First-principles data

Crystal, Case, Functional, Remark, Integrated spin density in charge state -1 [μB], "Length of the shortest bond formed by the O atom, with Ge, charge state -1 [Å]", "IAO charge of the O atom, charge state -1 [e]", "Highest Hirshfeld atomic spin density, on Ge, q = -1 [μB]"
O_i close to the Ge(001)–GeO₂ boundary, "1.2 Å into Ge from interface 1, 2 Ge bonds at q = 0, 2 Ge bonds at q = -2", hybrid DFT (HSE06), one site in one model; its rebonding leaves an atom further out short of a bond; its depth differs with its charge, 1, 1.768, -0.86, 0.38